Computed values

## tetragonal RhPdBi4 (101) surface in P4/mmm, tetragonal, 15.4 Å thick film
GGA-PBEsol results
electronic DOS in a window of about ±0.2 eV centered on the Fermi energy: 0.588 states/eV per atom

## rhombohedral Ru2Ir2CuAl3 (11-20) surface in R-3m, rhombohedral, 6.3 Å thick film
GGA-PBEsol results
electronic DOS in a window of about ±0.2 eV centered on the Fermi energy: 1.085 states/eV per atom

## YZnRhGe2 in I-4m2, (100) surface, 8.0 Å film
LDA results
electronic DOS in a window of about ±0.2 eV centered on the Fermi energy: 0.516 states/eV per atom

## tetragonal YNiP2 in I-4m2, tetragonal
LDA results
electronic DOS in a window of about ±0.2 eV centered on the Fermi energy: 0.325 states/eV per atom
average vF: 5.954 10⁵ m/s

## tetragonal WPt5Cu4 (101) surface in P4/mmm, tetragonal, 10.9 Å thick film
GGA-PBEsol results
electronic DOS in a window of about ±0.2 eV centered on the Fermi energy: 0.804 states/eV per atom

## rhombohedral Ag3Cu2Al2 (11-20) surface in R3m, rhombohedral, 7.0 Å thick film
r²SCAN results
electronic DOS in a window of about ±0.2 eV centered on the Fermi energy: 0.269 states/eV per atom

## monoclinic PdZrMoSe6 in Cm, monoclinic
HSE06+D3(BJ) results
electronic DOS in a window of about ±0.2 eV centered on the Fermi energy: 0.157 states/eV per atom

## tetragonal Cr8Rh in I4/mmm, tetragonal
HISS results
electronic DOS in a window of about ±0.2 eV centered on the Fermi energy: 0.511 states/eV per atom

## hexagonal SrZnGa (11-20) surface in P6_3/mmc, hexagonal, 9.1 Å thick film
r²SCAN results
remark: doubtful
electronic DOS in a window of about ±0.2 eV centered on the Fermi energy: 0.899 states/eV per atom

## tetragonal WRu4Al3 (100) surface in I4/mmm, tetragonal, 8.5 Å thick film
r²SCAN results
electronic DOS in a window of about ±0.2 eV centered on the Fermi energy: 0.565 states/eV per atom

## orthorhombic MgAu6Zn5 (001) surface in Immm, orthorhombic, 13.1 Å thick film
BEEF-vdW results
electronic DOS in a window of about ±0.2 eV centered on the Fermi energy: 0.272 states/eV per atom

## tetragonal Ti4MoN4 (101) surface in I4/m, tetragonal, 10.7 Å thick film
r²SCAN results
electronic DOS in a window of about ±0.2 eV centered on the Fermi energy: 0.526 states/eV per atom

## rhombohedral Mg8ScPt6 (11-20) surface in R-3, rhombohedral, 7.7 Å thick film
GGA-PBEsol results
electronic DOS in a window of about ±0.2 eV centered on the Fermi energy: 0.430 states/eV per atom

## tetragonal Pd2InGa (110) surface in P4/mmm, tetragonal, 8.7 Å thick film
MVS results
electronic DOS in a window of about ±0.2 eV centered on the Fermi energy: 0.355 states/eV per atom

## tetragonal CrMnAl2 in P4mm, tetragonal
optB86b-vdW results
electronic DOS in a window of about ±0.2 eV centered on the Fermi energy: 0.378 states/eV per atom
average vF: 2.852 10⁵ m/s

## trigonal Y3AsS2 (10-10) surface in P-3m1, trigonal, 13.6 Å thick film
SOGGA results
electronic DOS in a window of about ±0.2 eV centered on the Fermi energy: 0.431 states/eV per atom